optB88-vdW gives In2Al3As4Sb (Imm2) a volume of 27.5 Å³ per atom.